DFT results

1. single Cu adatom at a B-type step on Cu(111) with W in every other edge site: GGA-PBEsol (remark: the same calculation in r2SCAN+rVV10 missed its lab check on barriers; the added element's arrangement is assumed) activation energy for adatom hopping on the upper terrace 0.048 eV, hopping barrier for interlayer transport down the step, measured from the upper-edge site 0.207 eV, Ehrlich–Schwöbel barrier via hopping (saddle-point energy at the step minus that on the terrace) -0.184 eV, downhill exchange barrier at the step, from the upper edge 0.011 eV, Ehrlich–Schwöbel barrier via atomic exchange (saddle-point energy at the step minus that on the terrace) -0.380 eV
2. a single Rh adatom at a B step (with a triangular microfacet), with W in every second site of its edge, of Rh(111): r2SCAN+rVV10 (remark: this method missed its lab check on barriers; the slab's magnetism may be an artefact; the added element's arrangement is assumed) activation energy for adatom hopping on the upper terrace 0.267 eV, energy barrier for hops parallel to the step, at its lower edge 1.071 eV, hopping barrier for interlayer transport down the step, measured from the upper-edge site 0.297 eV, Ehrlich–Schwöbel barrier via hopping (saddle-point energy at the step minus that on the terrace) -0.576 eV, downhill exchange barrier at the step, from the upper edge 0.511 eV, Ehrlich–Schwöbel barrier via atomic exchange (saddle-point energy at the step minus that on the terrace) -0.362 eV
3. single Ir adatom at a B-type step on Ir(111) with W in every other edge site: RPBE (remark: the same calculation in r2SCAN+rVV10 missed its lab check on barriers; the added element's arrangement is assumed) activation energy for adatom hopping on the upper terrace 0.550 eV, energy barrier for hops parallel to the step, at its lower edge 1.135 eV, hopping barrier for interlayer transport down the step, measured from the upper-edge site 0.324 eV, Ehrlich–Schwöbel barrier via hopping (saddle-point energy at the step minus that on the terrace) -0.976 eV, downhill exchange barrier at the step, from the upper edge 0.893 eV, Ehrlich–Schwöbel barrier via atomic exchange (saddle-point energy at the step minus that on the terrace) -0.407 eV
4. lone Ru adatom at an A step (square microfacet) of Ru(0001), with Zn at every third step-edge site: GGA-PBEsol (remark: the same calculation in r2SCAN+rVV10 missed its lab check on barriers; the adatom is metastable, as it's lower once it enters or rearranges the surface; the added element's arrangement is assumed) activation energy for adatom hopping on the upper terrace 0.851 eV, energy barrier for hops parallel to the step, at its lower edge 1.744 eV, hopping barrier for interlayer transport down the step, measured from the upper-edge site 1.069 eV, Ehrlich–Schwöbel barrier via hopping (saddle-point energy at the step minus that on the terrace) 0.542 eV, downhill exchange barrier at the step, from the upper edge 0.520 eV, Ehrlich–Schwöbel barrier via atomic exchange (saddle-point energy at the step minus that on the terrace) -0.006 eV
5. Cu/Al(100), single adatom at a close-packed step: RPBE (remark: the same calculation in r2SCAN+rVV10 missed its lab check on barriers) activation energy for adatom hopping on the upper terrace 0.826 eV, energy barrier for hops parallel to the step, at its lower edge 0.542 eV, hopping barrier for interlayer transport down the step, measured from the upper-edge site 0.902 eV, Ehrlich–Schwöbel barrier via hopping (saddle-point energy at the step minus that on the terrace) 0.059 eV, downhill exchange barrier at the step, from the upper edge 0.618 eV, Ehrlich–Schwöbel barrier via atomic exchange (saddle-point energy at the step minus that on the terrace) -0.224 eV
6. a single Ru adatom at an A step (with a square microfacet) of Ag(111): RPBE (remark: the same calculation in r2SCAN+rVV10 missed its lab check on barriers; the adatom is metastable, as it's lower once it enters or rearranges the surface) activation energy for adatom hopping on the upper terrace 0.064 eV, energy barrier for hops parallel to the step, at its lower edge 0.410 eV, hopping barrier for interlayer transport down the step, measured from the upper-edge site 0.568 eV, Ehrlich–Schwöbel barrier via hopping (saddle-point energy at the step minus that on the terrace) 0.549 eV, downhill exchange barrier at the step, from the upper edge 0.034 eV, Ehrlich–Schwöbel barrier via atomic exchange (saddle-point energy at the step minus that on the terrace) 0.015 eV
7. single Mo adatom at a close-packed step on Mo(110) with Zn in every other edge site: r2SCAN+rVV10 (remark: this method missed its lab check on barriers; the adatom is metastable, as it's lower once it enters or rearranges the surface; the slab's magnetism may be an artefact; the added element's arrangement is assumed) activation energy for adatom hopping on the upper terrace 0.584 eV, energy barrier for hops parallel to the step, at its lower edge 0.701 eV, hopping barrier for interlayer transport down the step, measured from the upper-edge site 1.985 eV, Ehrlich–Schwöbel barrier via hopping (saddle-point energy at the step minus that on the terrace) 1.911 eV, downhill exchange barrier at the step, from the upper edge 0.524 eV, Ehrlich–Schwöbel barrier via atomic exchange (saddle-point energy at the step minus that on the terrace) 0.450 eV
8. single Ru adatom at an A step (with a square microfacet) of Co(0001): RPBE (remark: the same calculation in r2SCAN+rVV10 missed its lab check on barriers) activation energy for adatom hopping on the upper terrace 0.092 eV, energy barrier for hops parallel to the step, at its lower edge 0.347 eV, hopping barrier for interlayer transport down the step, measured from the upper-edge site 0.740 eV, Ehrlich–Schwöbel barrier via hopping (saddle-point energy at the step minus that on the terrace) 0.795 eV, downhill exchange barrier at the step, from the upper edge 0.149 eV, Ehrlich–Schwöbel barrier via atomic exchange (saddle-point energy at the step minus that on the terrace) 0.204 eV
9. Ru/Ta(110), single adatom at a close-packed step: RPBE (remark: the same calculation in r2SCAN+rVV10 missed its lab check on barriers) activation energy for adatom hopping on the upper terrace 0.608 eV, energy barrier for hops parallel to the step, at its lower edge 0.526 eV, hopping barrier for interlayer transport down the step, measured from the upper-edge site 1.698 eV, Ehrlich–Schwöbel barrier via hopping (saddle-point energy at the step minus that on the terrace) 1.045 eV, downhill exchange barrier at the step, from the upper edge 0.834 eV, Ehrlich–Schwöbel barrier via atomic exchange (saddle-point energy at the step minus that on the terrace) 0.180 eV